Simulation summary

- (2,4-dimethylpentadienyl)(ethylcyclopentadienyl)ruthenium adsorbed on hydroxylated α-Al2O3(0001), with 15.3 bridging OH per nm², coverage 0.73 per nm², intact: RPBE-D3//r2SCAN+rVV10 (remark: not checked against measurements) binding energy to the surface (negative if bound) -1.06 eV